With dielectric-dependent range-separated hybrid r2SCAN, we obtain for Se_S in free-standing monolayer 1T-SnS$_2$ (remark: one charge is never the lowest in HSE06 (negative U); a charge is only barely stable; such values missed their lab check) a transition level above valence band (+2/+1) of 0.83 eV, a transition level below conduction band (+2/+1) of 2.76 eV and a transition level relative to the vacuum level (+2/+1) of -7.20 eV.
With DD-r2SCAN, we obtain for the Ga$_\text{Si}$-Vac$_\text{Si}$ associate in zinc blende Si$_{0.5}$Ge$_{0.5}$ (space group F$\bar{4}$3m, #216) (ordered-alloy cell, N↑ − N↓ equivalent to 0 μB with defect charge -1 and 1 μB with defect charge -2) (remark: the same atoms are lower as another defect; the spin is unsure; the pair isn't bound at some charges) a transition level above valence band (-1/-2) of 0.64 eV and a transition level below conduction band (-1/-2) of 0.45 eV.
With DD-RSH-CAM, we obtain for Au$_\text{i}$ in 2H-MoS$_2$ (space group P6$_3$/mmc, #194) (remark: a lower state may be missing; spin-orbit coupling matters here, and is left out; less sure for a partly filled d or f shell; a charge may not be stable; this method missed its lab check) a transition level above valence band (+1/0) of 1.19 eV, a transition level below conduction band (+1/0) of 0.28 eV, a transition level above valence band (0/-1) of 1.24 eV and a transition level below conduction band (0/-1) of 0.23 eV.
Calculations on Zr$_\text{Mo}$ in 2H-MoTe$_2$ (space group P6$_3$/mmc, #194) with r2SCAN+rVV10 with HSE06 band edges (remark: less sure for a partly filled d or f shell) yield a transition level above valence band (0/-1) of 0.39 eV, a transition level below conduction band (0/-1) of 0.80 eV, a transition level above valence band (-1/-2) of 0.68 eV and a transition level below conduction band (-1/-2) of 0.51 eV.
With r2SCAN with HSE06 band edges, we obtain for Zn$_\text{i}$ in α-Si$_3$N$_4$ (remark: a lower state may be missing; the host's gap may be too narrow) a transition level above valence band (+2/+1) of 2.75 eV, a transition level below conduction band (+2/+1) of 3.39 eV, a transition level above valence band (+1/0) of 3.48 eV and a transition level below conduction band (+1/0) of 2.65 eV.
Calculations on N$_\text{O}$ in rutile TiO$_2$ (space group P4$_2$/mnm, #136) with r2SCAN with HSE06 band edges (remark: an unsure finite-size correction; the host's gap is unsure; this method missed its lab check) yield a transition level above valence band (+5/+4) of 0.98 eV and a transition level below conduction band (+5/+4) of 2.40 eV.
With HSE, we obtain for the W$_\text{Hf}$-O$_\text{i}$ associate in ordered Hf$_{0.5}$Zr$_{0.5}$O$_2$ (space group Pc, #7) (ordered alloy, ground-state structure in each charge state) (remark: not checked against measurements) a transition level above valence band (+2/0) of 1.89 eV, a pressure coefficient of the transition level's height above the valence band (+2/0) of 8 meV/GPa and a pressure coefficient of the transition level's depth below the conduction band (+2/0) of 3 meV/GPa.
Calculations on P$_\text{O}$ in HfO$_2$ (space group Pca2$_1$, #29) (Wyckoff 4a site, coordinated by 3 Hf and 1 O, mean neighbour distance 2.21 Å) with r2SCAN with HSE06 band edges (remark: an unsure finite-size correction; the host's gap may be too narrow; this method missed its lab check) yield a transition level above valence band (+7/+3) of 2.40 eV and a transition level below conduction band (+7/+3) of 3.69 eV.
Calculations on O interstitial in amorphous InGaZnO$_4$ (at a site where it rests at charge 0 as a peroxide ion, with O bonded to Ga at 1.99 Å, Zn at 2.06 Å, In at 2.30 Å, and O bonded to Zn at 1.99 Å, Zn at 2.20 Å) with r²SCAN (remark: a learned potential made the glass; not checked against measurements, and a related check on crystals missed; one site in one model) yield a transition level above valence band (0/-2) of 0.14 eV.
With DD-r2SCAN, we obtain for the Li$_\text{Al}$-Ti$_\text{Al}$ associate in wurtzite AlN (space group P6$_3$mc, #186) (lowest-energy configuration for each charge state) (remark: not checked against measurements) a transition level above valence band (-1/-2) of 4.98 eV, a pressure coefficient of the transition level's height above the valence band (-1/-2) of 19 meV/GPa and a pressure coefficient of the transition level's depth below the conduction band (-1/-2) of 25 meV/GPa.
Calculations on Ti adatom on free-standing monolayer GaS with r2SCAN+rVV10 + spin-orbit coupling (remark: the same atoms are lower as another defect; such values missed their lab check) yield a transition level above valence band (0/-1) of 2.73 eV, a transition level below conduction band (0/-1) of 0.07 eV and a transition level relative to the vacuum level (0/-1) of -3.76 eV.
Calculations on As$_\text{Se}$ in hexagonal CdSe with DD-RSH-CAM (remark: spin-orbit coupling matters here, and is left out; this method missed its lab check) yield a transition level above valence band (0/-1) of 0.89 eV and a transition level below conduction band (0/-1) of 1.21 eV. Experiment gives CdSe (P63mc) a defect level above the valence band of 750 meV (for As, acceptor).